Simulation summary

At the HSE06 level, Si substituting for P in a sheet of MgPSe3 (7.14% Si) (remark: doubtful) shows a work function of 6.58 eV.
According to r²SCAN+D3(BJ), a sheet of monoclinic WMo2S4Te2 in #8 (1 monolayer) has a computed smallest direct gap of 1.578 eV.